Computed values

Calculations on a (010)-oriented MgBeSe2 surface in Cm (3.8 Å film) with HISS yield a VBM depth below vacuum of 7.23 eV. With r²SCAN, we obtain for the (11-20) surface of CsRb3Au4 in R-3m (11.5 Å film) a VBM depth below vacuum of 3.48 eV. Calculations on a (110)-oriented Mg3BN3 surface in P4/mmm (8.7 Å film) with HSE06 yield a VBM depth below vacuum of 4.37 eV. With HSE06, we obtain for a (11-20)-oriented CaCuSb surface in P6_3/mmc (6.6 Å film) a VBM depth below vacuum of 4.53 eV. With rMS-RPBEl, we obtain for a (101)-oriented CsHS surface in I4/m (18.0 Å film) a VBM depth below vacuum of 4.31 eV. With r2SCAN+D3(BJ)-ATM, we obtain for a (100)-oriented BaMgBiF surface in P4/nmm (9.3 Å film) a VBM depth below vacuum of 3.27 eV. Calculations on a (001)-oriented Cs4RuO4 surface in I4/m (8.8 Å film) with HSEsol (remark: not the ground state) yield a VBM depth below vacuum of 3.02 eV. Calculations on the (001) surface of YMoN3 in C2/c (11.5 Å film) with HSE06 yield a VBM depth below vacuum of 6.31 eV. With r²SCAN, we obtain for a (001)-oriented Ba2PbF6 surface in Immm (12.8 Å film) a VBM depth below vacuum of 5.47 eV. With HISS, we obtain for a (001)-oriented film of RbTiSe2 (about 8 Å thick (on the ordered crystal's own axes)) a VBM depth below vacuum of 5.57 eV. Calculations on a 2D slab of ordered In0.625Ga0.375Te0.5Se0.5 in Cm (2 layers) with HSE06+D3(BJ) (remark: doubtful) yield a VBM depth below vacuum of 5.43 eV. Calculations on the (100) surface of BeCN2 in I-4m2 (8.9 Å film) with MGGAC yield a VBM depth below vacuum of 6.52 eV. With LAK, we obtain for a (100)-oriented Sr2AlGeAs surface in P2_1/m (14.6 Å film) a VBM depth below vacuum of 3.23 eV. With r²SCAN, we obtain for a (001)-oriented ZnMoO4 surface in P2/c (7.3 Å film) a VBM depth below vacuum of 7.90 eV. With HSE06, we obtain for a (110)-oriented Cs2WBr6 surface in Fm-3m (11.2 Å film) a VBM depth below vacuum of 4.90 eV. With HSE06, we obtain for a (100)-oriented Ba2ThS6 surface in P4_2/nmc (5.5 Å film) a VBM depth below vacuum of 5.13 eV.